lead carbonate (space group P2_13) / DFT (r2SCAN) / density: 6.25 g/cm³ / energy above competing phases: 54 meV/atom / cohesive energy: 5.23 eV/atom [experiment: PbCO3 (Pnma): cohesive energy = 2358.3 kJ/mol (298.15 K, atomisation enthalpy at 298 K); PbCO3 (cerussite, Pnma): density = 6.57 g/cm³]
FePS (space group P2_1/c) / hybrid DFT (HSE06) / calculated band gap: 2.10 eV [experiment: band gap = 0.25 eV (arsenopyrite type, ceramic, thermal gap, from resistivity above 500 K, resistivity vs temperature)]
LiSc4Sn4 (space group P2_1/c) / DFT (PBE) / density: 5.22 g/cm³ / energy above competing phases: 30 meV/atom / cohesive energy: 4.00 eV/atom / states at Fermi level: 0.65 per eV per atom
LiBaAsP6 (space group R3) / DFT (r2SCAN) / density: 2.46 g/cm³ / energy above competing phases: 124 meV/atom / cohesive energy: 3.40 eV/atom
Ba3Ir2O9 (space group R-3m) / r2SCAN+rVV10 / volume: 13.8 Å³/atom
RbKSrWO5 (space group Ama2) / DFT (r2SCAN) / calculated least direct gap: 3.76 eV
B2Os7Zn (space group P-3m1) / DFT (PBE) / density: 18.43 g/cm³ / energy above competing phases: 40 meV/atom / cohesive energy: 7.30 eV/atom / states at Fermi level: 0.49 per eV per atom
K2PH2 (space group Imm2) / DFT (PBEsol) / volume: 23.4 Å³/atom
F6TaTl (space group R-3) / DFT (r2SCAN) / volume: 19.5 Å³/atom
C5Ta4V (space group I4/m) / r2SCAN+rVV10 / largest atomic moment: 1.11 μB / magnetisation: 0.00 T / size of the spin polarisation at Fermi level: 0.0 % / lead of parallel spins over the best other order: -46 meV per magnetic atom
Na4NiOF4 (space group Pmmn) / r2SCAN+U / density: 3.54 g/cm³ / energy above competing phases: 69 meV/atom
AsCl6Cs2Tl (space group Fm-3m) / r2SCAN+rVV10 / volume: 32.1 Å³/atom
Gd3HgB (space group Pm-3m) / DFT (r2SCAN) / magnetic moment: 4.62 μB/atom
NiO4Zn2 (space group Imma) / DFT (PBE) / largest atomic moment: 0.10 μB / magnetisation: 0.02 T / size of the spin polarisation at Fermi level: 22 % / lead of parallel spins over the best other order: 1 meV per magnetic atom
magnesium boron nitride (space group P-6m2) / DFT (r2SCAN) / formation energy: -1.03 eV/atom
K4O4TeW (space group Pm) / an optimally tuned hybrid with spin-orbit coupling / calculated band gap: 4.11 eV